{"formula": "bcc elemental iron", "sg": "Im-3m, No. 229", "case": "Pd substitutional, doped with 12.5% palladium", "xc": "MS2", "mean density of states in a window of roughly ±0.4 eV centred on EF [states/eV per atom]": 0.662, "spin polarization P close to the Fermi level [%]": -36.55, "M_tot per cell [μB]": 19.27, "maximum atom-resolved spin moment [μB]": 2.793}
{"formula": "Ti6CSb2", "sg": "P-62m", "xc": "r2SCAN+D3(BJ)", "mean density of states in a window of roughly ±0.4 eV centred on EF [states/eV per atom]": 0.831}
{"formula": "Ca2Cu4PtGe3", "sg": "C222", "xc": "HSE06 hybrid DFT", "mean density of states in a window of roughly ±0.4 eV centred on EF [states/eV per atom]": 0.309}
{"formula": "CrPd5P", "sg": "P4/mmm, No. 123", "case": "neutral P-on-Cr antisite, supercell of 28 atoms", "xc": "BLYP", "mean density of states in a window of roughly ±0.4 eV centred on EF [states/eV per atom]": 0.583, "spin polarization P close to the Fermi level [%]": 59.21, "M_tot per cell [μB]": 11.36, "maximum atom-resolved spin moment [μB]": 3.580}
{"formula": "Pt8Al21", "sg": "I4_1/a, No. 88", "case": "Ni dopant on a Pt site (10-fold site), 1 out of 16", "xc": "optB88-vdW", "mean density of states in a window of roughly ±0.4 eV centred on EF [states/eV per atom]": 0.212}
{"formula": "Li3ScBi2", "sg": "C2/m", "xc": "DFT (PBEsol)", "remark": "doubtful: the average over energy may be far from the value at the Fermi level itself, and can even change the other way", "mean density of states in a window of roughly ±0.4 eV centred on EF [states/eV per atom]": 0.240}
{"formula": "NbW3SSe7", "sg": "Pm", "xc": "GFN1-xTB (tight binding)", "mean density of states in a window of roughly ±0.4 eV centred on EF [states/eV per atom]": 0.520}
{"formula": "Ge5Si3C6", "sg": "Cm", "xc": "DFT-LDA", "mean density of states in a window of roughly ±0.4 eV centred on EF [states/eV per atom]": 0.096}
{"formula": "YB2C2", "sg": "P4/mbm", "case": "neutral B vacancy, 40-atom cell", "xc": "DFT (PBEsol)", "mean density of states in a window of roughly ±0.4 eV centred on EF [states/eV per atom]": 0.154}
{"formula": "Ta2ZnCl6", "sg": "C2/m", "xc": "vdW-DF2", "remark": "doubtful: the average over energy may be far from the value at the Fermi level itself, and can even change the other way", "mean density of states in a window of roughly ±0.4 eV centred on EF [states/eV per atom]": 0.287}
{"formula": "Ta3TiC2Sn2", "sg": "P3m1, No. 156", "case": "neutral Ta self-interstitial, supercell of 32 atoms", "xc": "r2SCAN+SOC", "mean density of states in a window of roughly ±0.4 eV centred on EF [states/eV per atom]": 0.482}
{"formula": "ordered NbWS3.5Te0.5", "sg": "Cm, No. 8", "case": "Bi dopant on a Nb site (6-fold site), 1 out of 8", "xc": "HSE12s", "remark": "doubtful: the cells may differ in a second way, such as a distortion that only some of them made, so their differences needn't come from the stated change", "mean density of states in a window of roughly ±0.4 eV centred on EF [states/eV per atom]": 0.248}
{"formula": "TiPt2S2Se4", "sg": "P-3m1", "case": "neutral S vacancy, 36-atom cell", "xc": "rMS-RPBEl", "mean density of states in a window of roughly ±0.4 eV centred on EF [states/eV per atom]": 0.319}
{"formula": "NbMoSe4", "case": "neutral Se vacancy (next to 2 Mo and 1 Nb) in a sheet, 36-atom cell", "xc": "r2SCAN+D3(BJ)-ATM", "mean density of states in a window of roughly ±0.4 eV centred on EF [states/eV per atom]": 0.450}
{"formula": "ordered Mg0.5Zn0.5InSn", "sg": "Ibam, No. 72", "xc": "HSE06 hybrid DFT", "mean density of states in a window of roughly ±0.4 eV centred on EF [states/eV per atom]": 0.323}
{"formula": "ordered ScSe0.2S0.8", "sg": "R-3m, No. 166", "case": "Br dopant on a Se site, 1 out of 4", "xc": "DFT (PBEsol)", "mean density of states in a window of roughly ±0.4 eV centred on EF [states/eV per atom]": 0.537}